Computed values

1. YPdIn [No. 189]: HSE06 (remark: without LO-TO splitting) highest zone-center phonon frequency 175 cm⁻¹
2. Mg2CdP2 [No. 156]: PET-OMat-S (machine-learned potential) (remark: without LO-TO splitting) highest zone-center phonon frequency 302 cm⁻¹
3. AlZn3 [No. 221], keeping the AlPd3 lattice: HSE06 (remark: without LO-TO splitting) highest zone-center phonon frequency 259 cm⁻¹
4. CaSb2ZrO6 [No. 146]: r2SCAN (remark: doubtful; without LO-TO splitting) highest zone-center phonon frequency 728 cm⁻¹
5. MgCoNi2C [No. 123]: PET-OMat-S (machine-learned potential) (remark: without LO-TO splitting) highest zone-center phonon frequency 619 cm⁻¹
6. SrGdAu2Ga2 [No. 164]: MACE-MPA-0 (machine-learned potential) (remark: without LO-TO splitting) highest zone-center phonon frequency 160 cm⁻¹
7. Sn3TeSe5 [R3], +0.75% biaxial strain in the (0001) plane: r²SCAN+rVV10 (remark: without LO-TO splitting) highest zone-center phonon frequency 237 cm⁻¹
8. Cd4ZnS4Se [R3m], +2.4% biaxial strain in the (0001) plane: PBEsol (remark: without LO-TO splitting) highest zone-center phonon frequency 310 cm⁻¹
9. BaSrTe2 [P4/mmm], at 1 GPa: PBEsol (remark: without LO-TO splitting) highest zone-center phonon frequency 127 cm⁻¹
10. Ba2RuInO6 [No. 225], biaxially strained by +1.5% in the (111) plane: SevenNet-0 (machine-learned potential) (remark: not the ground state; without LO-TO splitting) highest zone-center phonon frequency 682 cm⁻¹
11. MgZnPbSnS4 [No. 10]: r2SCAN (remark: without LO-TO splitting) highest zone-center phonon frequency 268 cm⁻¹
12. SrPtSO6 [P312]: r2SCAN (remark: without LO-TO splitting) highest zone-center phonon frequency 751 cm⁻¹